Simulation summary

Q: What does DFT (r2SCAN) give for Mg2Pd4CuSb (R-3m)?
A: The L* is 78, the a* is 1, the CIELAB b* is 12 and the chroma (C*ab) is 12.

Q: What does DFT (r2SCAN) give for CsSrVO4 (P21/m)?
A: The avg. Bader vol. (Cs) is 37.1 Å3, the avg. Bader vol. (Sr) is 17.6 Å3, the avg. Bader vol. (V) is 7.4 Å3 and the avg. Bader vol. (O) is 18.4 Å3.

Q: What does r²SCAN+rVV10 shifted to the HSE06 gap give for CsNpPo2 (P63/mmc)?
A: The theoretical absorption threshold measured from the band-gap energy is 0.26 eV, the optical absorption edge at 10 μm⁻¹ (direct transitions only) is 2.24 eV, the direct absorption coefficient at 589 nm is 7.1 per μm and the ideal solar cell efficiency η (thickness L = 0.5 μm, direct absorption) is 21.3 %.

Q: What does hybrid DFT (HSE06) give for AcMo3(BO3)4 (R32)?
A: The theoretical Eg^dir is 4.03 eV.

Task: estimate the r²SCAN+rVV10 result for PbTe2 (Pnnm).
Answer: avg. Bader vol. (Pb) 28.7 Å3 and avg. Bader vol. (Te) 43.1 Å3

Q: What does DFT (r2SCAN) give for HoFeGe2 (P21/m)?
A: The average partial charge on holmium by Bader partitioning is 1.60 e, the average partial charge on iron by Bader partitioning is -0.21 e and the average partial charge on germanium by Bader partitioning is -0.70 e.

Task: estimate the DFT (r2SCAN) result for Li5Tl2 (R-3m).
Answer: N_6s(EF) of Tl in states/(eV·Tl atom) 0.044 and N_6p(EF) of Tl in states/(eV·Tl atom) 0.92

Q: What does r²SCAN+U give for CrSnO2 (R-3m)?
A: The reflectance (λ = 450 nm) is 50 %, the reflectance (λ = 550 nm) is 64 %, the reflectance (λ = 633 nm) is 68 % and the reflectance (λ = 650 nm) is 68 %.